DFT results

Ti₂GaP₃ (P-6m2) / r2SCAN / enthalpy of formation: -0.7 eV/atom
mercury(II) telluride (HgTe) (F-43m) / PET-OMat-S (machine-learned potential) / enthalpy of formation: -0.2 eV/atom; vs experiment: formation enthalpy -7.6 kcal/mol (298 K)
In₂ScAlO₆ (R-3) / PBEsol / enthalpy of formation: -2.4 eV/atom
B11 ZrAg / PET-OMat-S (machine-learned potential) / enthalpy of formation: -0.1 eV/atom
MnSSe (P2/m) / rev-vdW-DF2 / enthalpy of formation: -0.6 eV/atom
SbGa₂AlP₄ (P-4m2) / PBEsol / enthalpy of formation: -0.1 eV/atom
Ge₅Si₇ (Pmm2) / rVV10 (remark: doubtful: it includes the strain energy of another functional's geometry) / enthalpy of formation: 0.1 eV/atom
LiPbAs (P4₂/mmc) / PBEsol / enthalpy of formation: -0.2 eV/atom
ordered TiPtGe₀.₅Si₀.₅ (P-4m2) / r2SCAN / enthalpy of formation: -1.0 eV/atom
ZnSiBi₂ (R3m) / MACE-MPA-0 (machine-learned potential) / enthalpy of formation: 0.2 eV/atom
CsPd2O3 (R-3m) / MACE-MPA-0 (machine-learned potential) / enthalpy of formation: -0.9 eV/atom
Ag2CoBi (Fm-3m) / LDA / enthalpy of formation: 0.6 eV/atom
CuIn₂Sn₂ (C2/c) / SevenNet-l3i5 (machine-learned potential) / enthalpy of formation: 0.0 eV/atom
calcite-type iron(II) carbonate, spins ferromagnetic / rVV10 (remark: doubtful: it includes the strain energy of another functional's geometry) / enthalpy of formation: -1.3 eV/atom; vs experiment: FeCO3 (R-3c): formation enthalpy -178.8 kcal/mol (precipitated)
NbCo₂ (Fd-3m) / PBEsol / enthalpy of formation: -0.2 eV/atom; vs experiment: formation enthalpy -13.7 kcal/mol, or -0.198 eV/atom (298 K)
Ag₃In₃Sn₂ (Pmm2) / PBE / enthalpy of formation: 0.1 eV/atom
CsKCdSe2 (P-4m2) / MACE-MPA-0 (machine-learned potential) / enthalpy of formation: -0.7 eV/atom
ordered ZnSe₀.₅Te₀.₅ (P3m1) / PBE / enthalpy of formation: -0.5 eV/atom
TaW₂N₃ (R32) / rSCAN / enthalpy of formation: -0.6 eV/atom
Ti₄CN₃ (Cmmm) / r2SCAN / enthalpy of formation: -1.8 eV/atom
Na₂TaBiO₆ (P4/mmm) / PBE / enthalpy of formation: -1.8 eV/atom
Co2SSe (P4mm) / PBE (remark: doubtful: it includes the strain energy of another functional's geometry) / enthalpy of formation: -0.3 eV/atom
ordered AlP₀.₅As₀.₅ (F-43m) / MACE-MPA-0 (machine-learned potential) / enthalpy of formation: -0.5 eV/atom
PbGe3Se4 (Pm) / optB88-vdW / enthalpy of formation: -0.4 eV/atom
ZrVC₂ (R-3m) / PBE / enthalpy of formation: -0.6 eV/atom
W2Nb2C3 (I4/mmm) / PBEsol / enthalpy of formation: -0.2 eV/atom
TiCo₂Be (Fm-3m) / PBE / enthalpy of formation: -0.4 eV/atom
Hg₃SSeTe (Imm2) / PBE / enthalpy of formation: -0.1 eV/atom
ordered Ga₀.₅Al₁.₅O₃ (R-3), R-3 order with 12% unlike pairs / PBE+D3(BJ) (remark: doubtful: it includes the strain energy of another functional's geometry) / enthalpy of formation: -2.7 eV/atom
Ti₃VNi₂ (Fd-3m) / PBE / enthalpy of formation: -0.2 eV/atom
ordered MoTaS₃.₅Se₀.₅ (P3m1) / PBE+D3(BJ) / enthalpy of formation: -1.0 eV/atom
SrF2 (Pnma) / PBE / enthalpy of formation: -3.9 eV/atom; vs experiment: SrF2 (Fm-3m): formation enthalpy -1214 kJ/mol (298 K)